DFT results

| Crystal | Space group | Case | Method | Mean distance to the closest neighbouring atom [Å] | Film thickness measured between the outermost atomic centers [Å] | Smallest interatomic separation [Å] |
|---|---|---|---|---|---|---|
| Al2Sc3N5 | C2/m, No. 12 | (100) surface plane, film thickness 17.6 Å | DFT (PBEsol) | 2.049 | 16.45 | 1.857 |
| BNbO4 | I41/amd | (110) surface, 6.7 Å film | DFT (PBE) | 1.579 | 6.212 | 1.470 |
| BiNa | P4/mmm, No. 123 | (101) surface plane, film thickness 14.1 Å | DFT (PBE) | 3.306 | 11.25 | 3.182 |
| hexagonal NbSi2 | - | (0001) surface plane, film thickness 8.8 Å | DFT (PBE) | 2.580 | 6.647 | 2.556 |
| YLaO3 | C2/m, No. 12 | (010) surface plane, film thickness 5.7 Å | DFT (PBEsol) | 2.225 | 4.042 | 2.080 |
| In2CO | R3m | (11-20) surface, 3.7 Å film | DFT (PBE) | 2.114 | 2.488 | 2.092 |
| Zr2Fe | I4/mcm | (101) surface, 4.2 Å film | DFT (PBEsol) | 2.427 | 2.595 | 2.370 |
| Ni2Pt | P2/m, No. 10 | (001) surface plane, film thickness 18.8 Å | DFT (PBEsol) | 2.506 | 16.65 | 2.473 |